Simulation summary

According to r2SCAN-D4//PBE0-D3(BJ), the gas-phase reaction HfEt(OMe)3 → HfH(OMe)3 + C2H4 (remark: not checked against measurements) has an enthalpy of activation at 298 K (one step) of 139.5 kJ/mol.

According to ωB97M-V//ωB97X-D3(BJ), the gas-phase fragmentation of CrO$_{2}$(OH)$_{2}$⁺ to O⁺ and neutral CrO(OH)$_{2}$ (remark: not checked against measurements; unsure, as CCSD(T) disagrees; the double hybrid and the other functionals disagree) has a dissociation energy at 0 K of 6.51 eV.

At the LDA level, polar orthorhombic (Pca21) HfO2 with Si on 3.12% of the cation sites (stress-free, one quasi-random Hf31SiO64 cell) (remark: not checked against measurements) shows a bulk modulus (Voigt–Reuss–Hill average) of 225 GPa and a shear modulus (Voigt–Reuss–Hill average) of 112 GPa.

At the CCSD(T)//ωB97X-D3(BJ) level, the electron-attachment-induced cleavage of vapor-phase SiClBr into neutral SiBr and the atomic chlorine anion (remark: not checked against measurements) shows a thermochemical reaction threshold ΔE(0 K) of 0.82 eV.

At the PBEsol level, S replacing Al ($\mathrm{S_{Al}}$) in B2 nickel monoaluminide (remark: not checked against measurements) shows a formation energy relative to the unstrained crystal at -1.5% hydrostatic volume strain of 7 meV, a formation energy relative to the unstrained crystal at +1.5% hydrostatic volume strain of -8 meV, a change in defect formation energy at -2% biaxial strain in the (001) plane of 4 meV, a change in defect formation energy at +2% biaxial strain in the (001) plane of -15 meV, a formation energy change ΔE$_{form}$ (uniaxial stress ∥ [100], -1% strain) of 0 meV and a formation energy change ΔE$_{form}$ (uniaxial stress ∥ [100], +1% strain) of -1 meV.

According to PBEsol ΔSCF on r2SCAN+rVV10 geometries, a C atom (in C8H19MoN2; bonded to 3 H and C; one of 6 alike) of the adsorbed product of the step O-Mo(NtBu)2(NMe2)* → O-MoH(NtBu)2* + MeN=CH2 (earlier: Mo(NtBu)2(NMe2)2 binds at O-H and loses NMe2 as HNMe2) on OH-terminated α-cristobalite SiO$_{2}$(101) bearing 4.9 single Si–OH groups per square nanometer (coverage 0.61 per nm²) (remark: its lab check passed, but had no case like this; the product may have lower forms) has a C 1s core-electron binding energy (CEBE) from the adsorbate-free substrate's vacuum level on a scale anchored to one measured line of 290.00 eV.

According to r2SCAN, the 48 In atoms in amorphous 4:1:1 indium-gallium-zinc oxide (defect-free, quenched sample 4) (remark: not checked against measurements; a learned potential made the glass) has an initial-state σ(ΔE$_{B}$) of In 1s across atoms of 0.31 eV, a most negative In 1s core-level binding-energy shift from the average (initial-state approximation) of -0.80 eV and a ΔBE_max(In 1s) (initial-state approximation, referenced to the site average) of 0.63 eV.

At the HSE06 on r2SCAN geometries level, an O atom (bonded to 1 In and 2 Zn; 3.92 Å from the defect) at interstitial H (charge -1; as a hydroxyl; nearest metals Zn at 2.3 Å, In at 2.6 Å, In at 2.7 Å, In at 2.8 Å and Ga at 2.9 Å) in low-density non-crystalline InGaZnO$_{4}$ (mass density 4.75 g/cm³) (remark: such values missed their lab check; a learned potential made the glass; metals trap two of the electrons, and in HSE06 such forms are almost never as stable as charge +1; includes a lasting rearrangement of the glass) shows a nuclear quadrupole coupling constant C_Q of ¹⁷O of 5.93 MHz.

At the rev-vdW-DF2 level, Ta(CH$_{3}$O)$_{4}$ adsorbed on the (10$\bar{1}$2) facet of TaSi$_{2}$ with Si as the terminating layer (remark: this method missed its lab check) shows a formation energy (reference phases: Ta(s), CH$_{4}$(g), H$_{2}$O(g), H$_{2}$(g)) of -0.29 eV.

According to rev-vdW-DF2, SiCl3 adsorbed on Si/Ti-terminated C54-TiSi2(131) (axes a < b < c) (remark: some starts fell apart, so it may be short-lived) has a shortest Cl–Ti bond length between adsorbate and surface of 2.41 angstrom, a shortest Si–Ti bond length between adsorbate and surface of 2.56 angstrom, a shortest Si(adsorbate)–Si(surface) bond length of 2.83 angstrom and a longest Cl-Si bond length in the adsorbate of 2.37 angstrom.

According to binary-encounter-Bethe (BEB) theory on Hartree-Fock orbitals with an ωB97M-V threshold, gaseous IrF3(OH) (name: trifluoro(hydroxo)iridium) (remark: not checked against measurements; its ionization threshold is unsure; Hartree-Fock's electronic state may differ from DFT's) has a total electron-impact ionization cross section Q$_{ion}$(12 eV) of 0.0139 Å², a total electron-impact ionization cross section Q$_{ion}$(15 eV) of 0.127 Å², a total electron-impact ionization cross section Q$_{ion}$(20 eV) of 0.967 Å², a total electron-impact ionization cross section Q$_{ion}$(30 eV) of 3.54 Å², a total electron-impact ionization cross section Q$_{ion}$(50 eV) of 6.43 Å² and a total electron-impact ionization cross section Q$_{ion}$(70 eV) of 7.66 Å².

At the ωB97M-V//ωB97X-D3(BJ) level, the gas-phase fragmentation [Co(CO)(NO)]⁺ → [Co(CO)]⁺ + NO (remark: not checked against measurements; unsure, as CCSD(T) disagrees; spin-contaminated) shows a dissociation energy at 0 K of 1.31 eV.

At the r2SCAN+rVV10 on rev-vdW-DF2 geometries level, an ordered monolayer of the thiol C18H38S (R-SH → RS* + ½ H2, R = octadecyl) on bare Cu(111) (remark: not checked against measurements; without the metal adatoms that real thiolates bind; a small difference, which magnifies errors) shows an energy change per molecule added on taking the packing density from 3.64 to 4.55 per nm² (negative if energy is released) of -2.4 eV and an energy change per molecule added on taking the packing density from 4.55 to 5.21 per nm² (negative if energy is released) of -3.3 eV.

At the r2SCAN level, C diffusing interstitially in aluminium nitride (path: the lowest for long-range travel within one plane, charge +2) (remark: not checked against measurements) shows a barrier height for migration of 1.40 eV.

At the PBE0-D3(BJ)//ωB97X-D3(BJ) level, the gas-phase dissociative electron attachment e⁻ + Mo(CO)5(CNMe) → Mo(CO)5 + CNMe⁻ (as loosely held pieces) (CNMe: methyl isocyanide) (remark: not checked against measurements) shows a thermochemical reaction threshold ΔE(0 K) of 2.25 eV.

According to scalar-relativistic CCSD(T), a free pair of neutral nitrogen and gold atoms (lowest electronic state found, head-on collision, by centre-of-mass energy) (remark: not checked against measurements) has a minimum interatomic separation R$_{min}$ in a collision at 1000 eV of 0.4752 angstrom and a minimum interatomic separation R$_{min}$ in a collision at 3000 eV of 0.3187 angstrom.

At the harmonic transition-state theory on r2SCAN+rVV10//rev-vdW-DF2 level, scission of surface-bound HCOOH into surface-bound HCO and OH on Ir(111) predosed with F to 11.6 atoms/nm² (1.03 nm² cell) (remark: the same calculation in rev-vdW-DF2 missed its lab check on clean surfaces' barriers) shows a log10 k$_{fwd}$ (s⁻¹) at 200 °C of 5.6, a log10 k$_{fwd}$ (s⁻¹) at 300 °C of 6.8, a log10 k$_{fwd}$ (s⁻¹) at 400 °C of 7.6 and a log10(k$_{rev}$/s⁻¹) at 300 °C, per site at unit coverages of 9.4.

At the PBE0-D3(BJ)//ωB97X-D3(BJ) level, the pre-reactive complex for gas-phase ligand exchange between AlCl₃ and Al(C₂H₅)₃ to form Al(C₂H₅)Cl₂ and Al(C₂H₅)₂Cl (S = 0) (remark: not checked against measurements) shows a ΔH_298 with respect to the isolated reactants of -59.7 kJ/mol.

According to PBEsol + Boltzmann transport with a constant mean free path, hexagonal CuSiY [P6$_{3}$/mmc] (r2SCAN structure) (remark: the same calculation in r2SCAN missed its lab check; the mean Hall coefficient's sign depends on the scattering that is assumed) has an ordinary low-field Hall coefficient R$_{H}$ for B ∥ a at 295 K (negative for electrons) of -2.45 ×10⁻¹⁰ m³/C, an initial slope dρ_H/dB of the ordinary Hall resistivity at 295 K for B ∥ c (negative if electron-like) of -4.61 ×10⁻¹⁰ m³/C and an orientationally averaged weak-field ordinary Hall coefficient at 295 K of -3.17 ×10⁻¹⁰ m³/C.

According to harmonic transition-state theory on optB88-vdW//rev-vdW-DF2, the reaction AlH3(N(CH3)3)* → AlH2(N(CH3)3)* + H* on Al-terminated θ-CuAl2(001) precovered with 15.7 Al per nm² (1.46 nm² cell) (remark: the same calculation in rev-vdW-DF2 missed its lab check on clean surfaces' barriers; may be too fast, as any rise to the separated fragments isn't counted) has a log10 k$_{fwd}$ (s⁻¹) at 200 °C of 10.9, a log10 k$_{fwd}$ (s⁻¹) at 300 °C of 11.2, a log10 k$_{fwd}$ (s⁻¹) at 400 °C of 11.5 and a base-10 logarithm of the reactive sticking coefficient at 300 °C of 0.0.

At the RPBE//rev-vdW-DF2 level, the reaction Pt(MeCp)(CH3)3* + H* → Pt(MeCp)(CH3)2* + CH4* on Si-terminated PtSi(011) (axes b < a < c) shows an activation barrier from reactants adsorbed at infinite separation of 1.12 eV.

At the r2SCAN level, an In atom (with a share of the trapped electrons; neighbours O at 2.12, 2.14, 2.17 and 2.22 Å; nearest metal Ga at 2.75 Å; 3.86 Å from the defect) at interstitial H (charge -1; as a hydroxyl; nearest metals Ga at 2.5 Å, Ga at 2.7 Å, In at 2.8 Å, In at 3.0 Å and Ga at 3.2 Å) in amorphous In-Ga-Zn oxide (In:Ga:Zn = 2:3:1) (remark: not checked against measurements; a learned potential made the glass; it may ionize in a larger cell; metals trap two of the electrons, and in HSE06 such forms are almost never as stable as charge +1; without the cell's charged background, about 0.2 eV higher per unit of positive charge; with the core hole its sign may differ) shows an initial-state In 1s core-level shift (CLS) from the mean In binding energy in the defect-free film of 0.16 eV and an initial-state chemical shift of the In 1s XPS binding energy from the same atom's defect-free value of 0.00 eV.

According to RPBE//r2SCAN+rVV10, the removal of one surface atom as H2O(g) on surface formed by adsorbing HF on bare rutile TiO$_{2}$(110) at an areal density of 5.2 nm⁻² (1.15 nm² cell) (remark: not checked against measurements; a rebuilt layer, which a real surface needn't reach; an upper bound; sensitive to the slab's thickness) has a minimum removal energy over the sites sampled, any ligands coming from the surface of 0.39 eV.

According to r2SCAN+rVV10, one Pd atom on free-standing 1H-MoS$_{2}$ single layer with one column of S (upper and lower) substituted by O (remark: this method missed its lab check) has an energy at the penetration transition state, referenced to the free atom of 2.68 eV, an energy relative to bulk Pd at the transition state for passing through of 7.12 eV and a transition-state energy for passing through the sheet, relative to an adatom on the pristine sheet of 5.33 eV.